Calculated properties

Ba7Ga2Bi6 (R3) by DFT-r2SCAN -> magnetic moment per atom 0.00 μB/atom
ReNiSi (P-62m) by DFT-r2SCAN -> magnetic moment per atom 0.00 μB/atom